Calculated properties

gas-phase unimolecular decomposition of the Y(NCO)3 cation to the Y(NCO)2 cation and neutral NCO
functional: ωB97M-V//ωB97X-D3(BJ)
remark: not checked against measurements
ΔE$_{diss}$(0 K): 1.50 eV

c-indium oxide, indium-site magnesium adjacent to indium-site zinc, charge -1, spin 1/2, on the In site with 6 O at a mean 2.18 Å and the In site with 6 O at a mean 2.19 Å, about C1 symmetry, nucleus: O with 4 In at 2.15 to 2.25 Å, 2.71 Å from the atom with the most spin
functional: r²SCAN on HSE06 geometries
remark: this charge is never the stable one
eQV_zz/h at the ¹⁷O nucleus: -0.93 MHz
spin-up minus spin-down electron count in the atom's Voronoi cell: 0.070 electrons

the reaction Ru(EtCp)2* → Ru(EtCp)* + (EtCp)* on Ru(0001) precovered with 7.5 CO per nm², 1.59 nm² cell
functional: harmonic transition-state theory on RPBE//rev-vdW-DF2
remark: DFT didn't follow the whole path; may be too fast, as any rise to the separated fragments isn't counted; the reactant is unbound in this method, so this means little
log10 of the forward rate constant in s⁻¹ at 200 °C: -3.2
log10 of the forward rate constant in s⁻¹ at 300 °C: -0.4
log10 of the forward rate constant in s⁻¹ at 400 °C: 1.5

orthorhombic MgZnO$_2$ in Pmc2$_1$, no. 26, magnesium-site calcium, an ordered alloy
functional: DD-RSH-CAM
free-to-bound emission linewidth at 300 K (electron capture in charge state +1): 0.67 eV

HfSSe (S-Hf-Se upward) on HfS$_2$, AbC AcB stacked heterobilayer, sites lettered from the bottom, anions in capitals, strained to a common lattice
functional: r²SCAN+rVV10
remark: not checked against measurements
d$_{int}$ (distance between the layers' facing atomic planes): 3.095 Å
potential step (top vacuum minus bottom vacuum): -8.6 mV
interlayer shear mode of rigid layers: 12.7 cm⁻¹
layer-breathing mode (LBM) frequency for rigid layers: 29.3 cm⁻¹
electron transfer from the bottom layer to the top layer: -0.74 ×10¹² cm⁻²

hexagonal TaSi$_2$ (tantalum disilicide) in P6$_2$22, no. 180, suspended (10-10)-oriented film, 1.2 nm in thickness,, 17 atomic layers, both faces Si-terminated and cut 0.66 Å above the next Si layer
functional: r²SCAN
geometry-optimised interlayer separation (layers 1 and 2 from the top): 0.539 Å
geometry-optimised interlayer separation (layers 2 and 3 from the top): 0.661 Å
geometry-optimised interlayer separation (layers 3 and 4 from the top): 0.675 Å

CN adsorbed on silicon-terminated Mo$_3$Si(110) after deposition of 17.7 at./nm² of silicon, 1.35 nm² cell
functional: r²SCAN+rVV10//rev-vdW-DF2
remark: the same calculation in rev-vdW-DF2 missed its lab check on clean surfaces; the surface itself rearranges; the search may have missed a lower arrangement of the layer
ΔE$_f$ (vs. CH$_4$(g), NH$_3$(g), H$_2$(g)): 3.18 eV
E$_{ads}$ − E$_{ads}$(clean surface), positive if weaker: 0.31 eV

initially bare α-Al2O3(1-102), after replacing 8.2 O per nm² by S, 1.22 nm² cell
functional: r²SCAN+rVV10
remark: a rebuilt layer, which a real surface needn't reach
highest occupied energy level in the top half of the slab with respect to vacuum: -6.89 eV
LUMO level of the upper half of the slab relative to vacuum: -3.52 eV

bare Rh(111) surface, band of the antisymmetric N-H stretch of NH2 bonded to N and Rh (one mode per cell) at the reacting site after the step N2H4 → NHNH2* + H* (N2H4 dissociates at a bond to H), 1.0 nm² cell
functional: GGA-PBEsol
remark: such values missed their lab check in r2SCAN+rVV10; the product may have lower forms
wave number (harmonic): 3370 cm⁻¹

tetragonal Ti$_2$N (dititanium nitride) in P4$_2$/mnm, no. 136, brittle cleavage parallel to the (001) crystallographic plane, anti-rutile-type structure, cut between atomic planes 1.51 Å apart, with Ti and N outermost on both sides
functional: r²SCAN
remark: r2SCAN probably overstates the clean faces' magnetism
maximum atomic moment m$_{max}$ at a rigid cleavage opening of 1.05 Å: 0.13 μB
maximum atomic moment m$_{max}$ at a rigid cleavage opening of 1.4 Å: 0.24 μB
maximum atomic moment m$_{max}$ at a rigid cleavage opening of 1.9 Å: 0.38 μB
maximum atomic moment m$_{max}$ at a rigid cleavage opening of 2.6 Å: 0.55 μB
maximum atomic moment m$_{max}$ at a rigid cleavage opening of 3.6 Å: 0.58 μB
largest local moment μ$_{max}$ in the unrelaxed, widely separated halves: 0.58 μB

amorphous In-Zn mixed oxide with a molar In-to-Zn ratio of 5:1, O atom (bonded to 4 In; 3.92 Å from the defect) at an O vacancy holding two H (charge 0; as two H on metals; the missing O was bonded to 3 In; nearest metals In at 1.8 Å, In at 2.3 Å, In at 2.4 Å, In at 3.1 Å and In at 3.3 Å)
functional: r²SCAN
remark: such values missed their lab check; a learned potential made the glass
C_Q(¹⁷O): 2.92 MHz
asymmetry η$_Q$ of the quadrupole coupling tensor: 0.53

the reaction Ni(EtCp)2* + H* → Ni(EtCp)* + EtCpH* on Al-terminated NiAl(100), EtCpH: 1-ethylcyclopentadiene
functional: RPBE//rev-vdW-DF2
remark: this method puts whole depositions too far uphill
energy change of the surface reaction, each species adsorbed on its own: -3.01 eV

h-BN in P63/mmc, N on B's site next to O on N's site, at the measured lattice, charge -1, Cs symmetry, atom: the defect's O, with 2 B as neighbours
functional: r²SCAN
bond angle θ(B-O-B): 123 °

the reaction AlH2(acac)* → AlH2* + acac* on Co(0001), acac: acetylacetonate
functional: optB88-vdW//rev-vdW-DF2
remark: the same calculation in rev-vdW-DF2 missed its lab check; the path may rise further; only an estimate, as no saddle converged; a reactant or product has no intact minimum
forward activation barrier from the adsorbed reactant: 0.76 eV
transition-state energy referenced to the vapour-phase reactant: -1.07 eV

tetragonal (P42/nmc) Hf0.5Zr0.5O2 with Ti on 12.5% of the cation sites, clamped to the polar phase's (111) plane at +2% biaxial strain, in its own lowest orientation, one quasi-random Hf14Zr14Ti4O64 cell
functional: GGA-PBEsol
remark: not checked against measurements; the tetragonal cell is distorted, and is tetragonal only on average
shortest edge length of the pseudo-cubic unit cell: 5.030 Å
middle pseudocubic lattice parameter: 5.073 Å
maximum pseudocubic lattice parameter: 5.247 Å

amorphous In-Ga oxide (In:Ga = 1:1), O atom (bonded to 1 In and 2 Ga; 2.77 Å from the defect) at an O vacancy with one H 2.1 Å away (charge -1; as H on metal; the missing O was bonded to 1 In and 2 Ga; the metals nearest to the vacant site are Ga at 1.4 Å, In at 1.7 Å, Ga at 2.5 Å, Ga at 3.4 Å and Ga at 3.4 Å)
functional: r²SCAN
remark: such values missed their lab check; a learned potential made the glass; the structure isn't a minimum in HSE06; metals trap two of the electrons, and in HSE06 such forms are almost never as stable as charge +1
C_Q(¹⁷O): 5.79 MHz
asymmetry η$_Q$ of the quadrupole coupling tensor: 0.28

cubic Cu (copper) in Fm-3m, no. 225, Mg randomly substituted for Cu, 5.8 per 100 lattice sites
functional: r²SCAN on PBEsol geometries
electronic density of states at the Fermi energy, N(E$_F$): 0.28 states/(eV atom)

wz-AlN:Ca,Sn with 4.17% Ca and 4.17% Sn as percentages of all cation sites, stress-free, one quasi-random Al44Ca2Sn2N48 cell, uniform polarization reversal through the layered hexagonal structure
functional: LDA
remark: not checked against measurements
polarization switching barrier: 200.6 meV per formula unit
E$_{reversed}$ − E$_{initial}$ (dopants fixed in place): 3.9 meV per formula unit
switched charge density along c divided by two (P$_s$): 132.0 μC/cm²

amorphous In-Zn mixed oxide with a molar In-to-Zn ratio of 1:2, Zn atom (neighbours O at 1.94, 1.97 and 1.98 Å; H at 1.66 Å; nearest metal Zn at 2.86 Å; 1.66 Å from the defect) at an O vacancy holding one H (charge -1; as H on metal; the missing O was bonded to 2 In and 2 Zn; nearest metals Zn at 1.9 Å, In at 2.1 Å, Zn at 2.4 Å, In at 2.5 Å and Zn at 2.9 Å)
functional: HSE06 ΔSCF on r²SCAN geometries
remark: not checked against measurements; a learned potential made the glass; it may ionize in a larger cell; metals trap two of the electrons, and in HSE06 such forms are almost never as stable as charge +1; includes a lasting rearrangement of the glass; without the cell's charged background, about 0.2 eV higher per unit of positive charge
ΔE$_B$(Zn 2p) with respect to the pristine-film Zn average: 0.26 eV

aqueous-phase hydrolysis of the Si-C linkage by H$_3$O⁺ in the Si(OH)$_3$-CH$_3$ cluster representing a low-κ organosilicate dielectric, 1 further explicit water, etchant at 1 mol/L, an alternative to the lowest path found, direct path with no adduct
functional: PBE0-D3(BJ)/SMD//B3LYP-D4
remark: this method missed its lab check; with so few waters the barrier may be far off
Gibbs free energy barrier at 25 °C (largest rise from the reactants or any preceding minimum): 165.4 kJ/mol

amorphous Ga-Zn mixed oxide with a molar Ga-to-Zn ratio of 1:2, O atom (bonded to 1 Ga and 3 Zn; 3.23 Å from the defect) at an O vacancy (charge +2; the missing O was bonded to 1 Ga and 3 Zn; nearest metals Zn at 2.3 Å, Zn at 2.8 Å, Zn at 3.3 Å, Zn at 3.3 Å and Zn at 3.6 Å)
functional: r²SCAN
remark: such values missed their lab check; a learned potential made the glass; includes a lasting rearrangement of the glass
C_Q(¹⁷O): 2.64 MHz
asymmetry η$_Q$ of the quadrupole coupling tensor: 0.51

orthorhombic Hf0.5Zr0.5O2(100) on amorphous SiO2, Hf atom (bonded to 1 H at 2.02 Å and 7 O at 2.07 to 2.29 Å; bonded to the added H; 3.7 Å into the orthorhombic Hf0.5Zr0.5O2 from the interface) at interstitial H (charge -1; 4.2 Å into the orthorhombic Hf0.5Zr0.5O2 from the interface) in a stack
functional: PBEsol ΔSCF on HSE06 geometries
remark: atoms' shifts narrowly missed their lab check; one small model of the interface; the alloy is an ordered stand-in; the frozen core made Hf's shifts 21% too large in test molecules
Hf 4f binding-energy shift relative to the defect-free orthorhombic Hf$_{0.5}$Zr$_{0.5}$O$_2$ mean line: -0.29 eV
initial-state component of the Hf 4f BE shift with respect to the mean line in undefected orthorhombic Hf$_{0.5}$Zr$_{0.5}$O$_2$: -0.20 eV
final-state (screening) component of the Hf 4f binding-energy shift with respect to the mean peak position inside the orthorhombic Hf$_{0.5}$Zr$_{0.5}$O$_2$ without the defect: -0.09 eV

SiO$_2$ on (001) silicon, Si atom (bonded to 3 O at 1.64 to 1.69 Å and 1 S at 2.00 Å; bonded to the added S; 3.1 Å into the amorphous SiO2 from the interface) at a Si dangling bond (backed by three O) with added S (charge -1; 2.9 Å into the amorphous SiO2 from the interface) in a stack
functional: r²SCAN ΔSCF on HSE06 geometries
remark: atoms' shifts narrowly missed their lab check; one small model of the interface; the frozen core made Si's shifts 12% too large in test molecules; includes this model's interface dipole
Si 2p core-level shift relative to the mean binding energy inside defect-free Si: 1.92 eV

[In(C$_3$H$_4$N$_2$)$_3$(H$_2$O)$_3$]³⁺ complex in water, octahedral, singlet, ligand bound by 3 ring N, protonated at ring N ×3; ligand, in any protonation state: imidazole
functional: B3LYP-D4/C-PCM with 12 explicit outer waters
avg. d(In–N_ring): 2.217 Å
average In–OH₂ bond length: 2.225 Å
number of hydrogen bonds donated to outer-sphere water molecules: 8
number of H-bonds accepted from outer-shell waters: 0.00